Simulation summary

[GW (G0W0@r2SCAN)] HfVI6 (C2/m), +1.5% biaxial strain in the (0001) plane: calculated band gap = 2.07 eV